Compound & Symmetry & Method & Shear modulus [GPa] & Young's modulus [GPa] \\
\hline
ScNiIn2 & Cmcm & r²SCAN & 44 & 115 \\